[HSE] L10 manganese aluminum, (110)-plane biaxial strain: -2.4%, cell clamped out of plane (remark: doubtful; without LO-TO splitting): highest optical phonon frequency at Γ = 287 cm⁻¹
[r²SCAN] Mg2In2O5 (R3m), +3% uniaxial strain along [0001]: lattice parameter a = 3.428 Å, length of lattice vector c = 34.88 Å, theoretical density = 5.029 g cm⁻³, average nearest-neighbor distance = 2.031 Å, shortest Mg nearest-neighbour distance = 1.989 Å, longest Mg–neighbour distance in the first coordination sphere = 2.060 Å
[MACE-MPA-0 (machine-learned potential)] cubic Fe3In (Pm-3m): frequency of the lowest Γ-point optical mode (negative values denote imaginary frequencies) = 104.6 cm⁻¹
[r²SCAN] tetragonal AuScTe2 (I-42d): electron effective mass m* = 0.65 mₑ